Calculated properties

* Al₅N₃As₂ in No. 119: DFT (PBE) (remark: doubtful) DOS within ~0.2 eV of EF 0.047 states/eV per atom
* TaCr₂MoN₄ in No. 25: DFT (PBE) DOS within ~0.2 eV of EF 0.489 states/eV per atom